DFT results

| Crystal | System | Method | Result |
|---|---|---|---|
| first intermediate in the aqueous cleavage of the Zr-O bond of Zr(OH)3-OZr(OH)3 (a cluster model of ZrO2) by oxalic acid | 3 further explicit waters, etchant at 1 mol/L, a path on which the metal first binds the new group; at this point: with the bond whole and a new group other than water on the metal | ωB97M-V/SMD//B3LYP-D4 | WBI(Zr–O_leaving) 0.50; IAO net charge q(Zr) of the central atom 1.75 e; intrinsic atomic orbital (IAO) charge of the departing oxygen -0.82 e |
| first intermediate in the aqueous cleavage of the Zr-O bond of Zr(OSiH3)2(OH)-OSiH3 (a cluster model of a silicate of Zr) by H3PO4 | 3 further explicit waters, etchant at 1 mol/L, a path on which the metal first binds the new group; at this point: with the bond whole and a new group other than water on the metal | ωB97M-V/SMD//B3LYP-D4 | WBI(Zr–O_leaving) 0.66; IAO net charge q(Zr) of the central atom 1.73 e; intrinsic atomic orbital (IAO) charge of the departing oxygen -0.94 e |
| third intermediate, HF(aq) cleavage of Zr-O in Zr(OH)3-OZr(OH)3 (cluster model of ZrO2) | 4 further explicit waters, etchant at 1 mol/L, a path on which the metal first binds the new group; at this point: with the bond whole and a new group other than water on the metal | ωB97M-V/SMD//B3LYP-D4 | WBI(Zr–O_leaving) 0.22; IAO net charge q(Zr) of the central atom 1.78 e; intrinsic atomic orbital (IAO) charge of the departing oxygen -0.68 e; Zr-F Wiberg bond order (new bond) 0.61 |